DFT results

MoTiNb4 (P-3m1) by GGA-PBEsol → lowest ω_opt(Γ) (< 0 if imaginary) 98.12 1/cm, ab-plane electron-phonon resistivity at 300 K 29.86 μΩ cm, phonon-limited resistivity along the c axis at 300 K 32.63 μΩ cm, electron-phonon coupling constant λ 1.113, conduction-electron mean free path at 300 K 2.222 nm
2H-tin(IV) sulfide (P-3m1), -3% biaxial strain in the (0001) plane by HSE06+D3(BJ) → calculated E_gap 2.27 eV [observed: unstrained SnS2 (berndtite, P-3m1): band gap = 2.1 eV]